Simulation summary

With r²SCAN shifted to the HSE06 gap, we obtain for MnNd2BaS5 (I4/mcm) an index of refraction at 589 nm for light polarized perpendicular to the c-axis of 2.77 and a refractive index at 589 nm for light polarized along c of 2.81.